Calculated properties

With HSE06-D3(BJ)//r2SCAN+rVV10 with a CCSD(T) cluster correction, we obtain for the etch step (*O)Si(OH)3 + H2O(g) + NH3(g) → *OH + NH3(g) + Si(OH)4(g) (H2O breaking the last Si-O back bond, with NH3 as the proton's relay; once the site has reacted with 2 H2O) on noncrystalline SiO₂ surface with 4.1 OH per 100 Å² (four-coordinate Si site, Si-O = 1.60/1.61/1.63/1.64 Å in the initial state, 1.63 Å bond dissociates, 1.45 nm² periodic cell) (remark: not checked against measurements; one patch of a glass that a learned potential made; one site of one small amorphous model; the reference surface relaxed to a lower form; the surface is metastable, as it has a lower form) a co-adsorption energy of the two reactant molecules (negative if bound) of -1.34 eV, a ΣE(isolated products) − ΣE(isolated reactants) of 0.95 eV, a reaction energy before product desorption (relative to isolated reactants) of -1.04 eV and a desorption energy E_des of both gas-phase products of 1.99 eV.

Calculations on the etch step (*N)2(*NH)SiCl + HCl(g) + H2O(g) → (*N)2SiCl2···*NH2 + H2O(g) (HCl adding across the Si-N back bond (to *NH), with H2O as the proton's relay) on (0001)-oriented β-Si₃N₄ capped with Cl and NH at respective areal densities of 6.0 and 6.0 per nm² (simulation box with 1.50 nm² in-plane area) with RPBE//r2SCAN+rVV10 (remark: not checked against measurements) yield a co-adsorption energy of the two reactant molecules (negative if bound) of -0.10 eV and a ΣE(isolated products) − ΣE(isolated reactants) of 2.46 eV.

With rev-vdW-DF2//r2SCAN+rVV10, we obtain for the etch step (*Si)2(*SiH)SiF + HF(g) + H2O(g) → (*Si)2SiF2 + *SiH2 + H2O(g) (HF breaking the Si-Si dimer bond, with H2O as the proton's relay; doped with P; P in place of a subsurface Si, two bonds from the site) on Si(100)-2×1 with the dangling bond of every dimer atom saturated by one H (simulation box with 1.18 nm² in-plane area) (remark: not checked against measurements; a state is metallic, and so sensitive to the k-mesh) a co-adsorption energy of the two reactant molecules (negative if bound) of -0.87 eV.

With HSE06-D3(BJ)//r2SCAN+rVV10, we obtain for the etch step *Y + *OH + HCl(g) + H2O(g) → *Y-Cl + H2O(g) + H2O(g) (HCl turning OH into H2O, with H2O as the proton's relay) on hydroxylated bixbyite Y2O3(111), with 3.1 bridging OH per nm² (periodic surface cell, 1.94 nm² in area) (remark: not checked against measurements) a co-adsorption energy of both molecules before reaction (negative if bound) of -1.08 eV, an energy change of reaction, separated reactants to products after desorption of -1.24 eV, a ΔE from separated reactants to adsorbed products, prior to desorption of -2.86 eV and a desorption energy of the two gaseous products together of 1.62 eV.

With HSE06-D3(BJ)//r2SCAN+rVV10, we obtain for the etch step (*NH)2(*O)Si(OH) + HF(g) + NH3(g) → (*NH)2(*O)SiF + H2O(g) + NH3(g) (HF replacing OH, with NH3 as the proton's relay) on amorphous Si₂N₂O with 1.7 × 10¹⁴ NH₂/cm², 3.4 × 10¹⁴ OH/cm² and 3.4 × 10¹⁴ NH/cm² (Si site, starting coordination 2 O (1.62, 1.66 Å) + 2 N (1.70, 1.73 Å), rupture of the 1.62 Å bond, lateral cell area 1.18 nm²) (remark: not checked against measurements; a proton is already shared or passed in the adsorbed state; one patch of a glass that a learned potential made; one site of one small amorphous model; the surface is metastable, as it has a lower form) a co-adsorption energy of the two reactant molecules (negative if bound) of -1.74 eV.

With HSE06-D3(BJ)//r2SCAN+rVV10 with a ωB97M-V cluster correction, we obtain for the etch step (*Ge)(*Si)(*SiH)Ge(OH) + H2O(g) + H2O(g) → (*Ge)(*SiH)Ge(OH)2 + *SiH + H2O(g) (H2O breaking the Ge-Si back bond, with a second H2O as the proton's relay) on Si0.5Ge0.5(100)-(2×1), with one H on each dimer atom (at the Ge that starts bonded to O at 1.81, Si at 2.40, Si at 2.48 and Ge at 2.45 Å, whose 2.40 Å bond breaks, 1.22 nm² cell) (remark: not checked against measurements; one random arrangement of the alloy) a co-adsorption energy of the two reactant molecules (negative if bound) of -0.92 eV, a ΣE(isolated products) − ΣE(isolated reactants) of 0.30 eV, a reaction energy before product desorption (relative to isolated reactants) of -0.16 eV and a desorption energy of the gas-phase product of 0.47 eV.

With HSE06-D3(BJ)//r2SCAN+rVV10 with a ωB97M-V cluster correction, we obtain for the etch step (*C)SiF3 + HF(g) + H2O(g) → *CH + H2O(g) + SiF4(g) (HF breaking the last Si-C back bond, with H2O as the proton's relay; once the site has reacted with 2 HF) on 4H-SiC(0001), with one H on each top Si atom (0.98 nm² cell) (remark: not checked against measurements; on the hexagonally stacked one of this polytype's two terraces) a co-adsorption energy of the two reactant molecules (negative if bound) of -0.67 eV.

Calculations on the etch step (*Ge)2(*GeH)Ge(OH) + HF(g) + HF(g) → (*Ge)2GeF(OH) + *GeH2 + HF(g) (HF breaking the Ge-Ge dimer bond, with a second HF as the proton's relay) on Ge(100)-(2×1) fully covered by OH–Ge–Ge–H dimers, all oriented the same way within the row (the Ge whose 2.51 Å bond is severed, initially bonded to O (1.80 Å) and Ge (2.44, 2.45, 2.51 Å), simulation cell of 1.28 nm²) with HSE06-D3(BJ)//r2SCAN+rVV10 with a ωB97M-V cluster correction (remark: not checked against measurements) yield a co-adsorption energy of the two reactant molecules (negative if bound) of -1.53 eV, a ΣE(isolated products) − ΣE(isolated reactants) of -0.54 eV, a reaction energy before product desorption (relative to isolated reactants) of -0.90 eV and a desorption energy of the gas-phase product of 0.37 eV.